With SevenNet-0 (machine-learned potential), we obtain for Al5P4Sb [I-4] a lowest zone-center optical phonon frequency (negative if imaginary) of 113.8 cm-1.